(2×2) phase of fcc-site O on Ir(111) at 1/4 ML coverage, surface O atom (bonded to 3 Ir, and to Zr of the adsorbate; 0.1 Å above the adsorbate-free surface's top heavy atom) beside intact adsorbed Zr(NMe2)4, θ = 0.98 nm⁻² by PBEsol ΔSCF on r2SCAN+rVV10 geometries (remark: its lab check passed, but had no case like this) → core-level O 1s binding energy (from the Fermi level, calibrated to one measured line) 530.69 eV
bare Ru(0001), reaction Hf(NMe2)4 → C8H23HfN4* + H* (by C-H scission; Hf(NMe2)4 = tetrakis(dimethylamido)hafnium) at a full inhibitor layer of 3-hexyne (bound by hexyne → C6H9* + ½ H2; 3.2 per nm²), less one molecule per cell,, 1.57 nm² cell, gas at 10 Pa by transition-state theory on optB88-vdW//r2SCAN+rVV10 (remark: not checked against measurements; with estimated vibrations) → Arrhenius activation energy of the reaction from the adsorbed state (250 °C) 0.90 eV, log10 of the rate constant of the reaction from the adsorbed state in s⁻¹ (250 °C) 0.0, log10 of the reverse rate constant in s⁻¹ (250 °C) 8.9, log10 of the reaction probability per collision (250 °C) -12.1
silicon, substitutional Mn impurity, total spin moment of 4 μB in the -1 charge state and 5 μB in the -2 charge state by DFT-HSE06 (remark: such energies were too low in their lab check) → vertical emission energy if radiative (electron capture at charge -1) 0.05 eV, vertical photoionization energy (electron release from charge -2) 0.25 eV, vertical emission energy if radiative (hole capture at charge -2) 0.89 eV, vertical photoionization energy (hole release from charge -1) 1.09 eV
surface reaction Mo(NH)(OH)(ads) → MoO(NH)(ads) + H(ads) on the Mo/N-terminated (001) plane of β-Mo2N by optB88-vdW//rev-vdW-DF2 (remark: this method puts whole depositions too far uphill) → reaction energy (each species adsorbed separately) -0.57 eV
the gas-phase dissociative ionization e⁻ + SiCl → Si + Cl⁺ + 2 e⁻ by CCSD(T)//ωB97X-D3(BJ) (remark: not checked against measurements) → thermochemical threshold energy at 0 K 17.22 eV
InGaZnO4 (R3m) with Sn on 25% of the Zn sites (3.1×10²¹ cm⁻³), crystal with Ga and Zn in separate layers, periodic array of neutral dopants, at the undoped r2SCAN lattice, no spin-orbit coupling by HSE06 on r2SCAN geometries (remark: not checked against measurements; the valence band edge is ill-defined) → mean energy of the Sn p level in the conduction band (above the valence band edge) 6.85 eV, bottom of the Sn p level in the conduction band (above the valence band edge) 6.59 eV, top of the Sn p level in the conduction band (above the valence band edge) 6.95 eV, filling of the Sn p level in the conduction band 0.0 %, share on Sn of the Sn p level in the conduction band 35 %
As–W pair (neutral atoms, isolated), pair energy minus the sum of the isolated-atom energies, lowest state found by scalar-relativistic LDA (remark: not checked against measurements) → interaction energy (0.35 Å apart) 8388.9 eV, interaction energy (0.4 Å apart) 5696.0 eV, interaction energy (0.45 Å apart) 4003.9 eV, interaction energy (0.5 Å apart) 2877.1 eV, interaction energy (0.6 Å apart) 1509.0 eV, interaction energy (0.7 Å apart) 827.7 eV
silylated SiO2 (α-cristobalite, (101) face) with 2.4 –OSi(CH₃)₃ and 2.4 residual OH per nm², surface O atom (bonded to H and Si, and to Al of the adsorbate; 3.4 Å below the adsorbate-free surface's top heavy atom) beside intact adsorbed AlEt3, θ = 0.61 nm⁻² by HSE06 ΔSCF on r2SCAN+rVV10 geometries (remark: its lab check passed, but had no case like this; one of several forms of this termination) → core-level O 1s binding energy (from the vacuum level of the adsorbate-free surface, calibrated to one measured line) 538.80 eV, core-level O 1s binding-energy shift (relative to the substrate's own line) 1.57 eV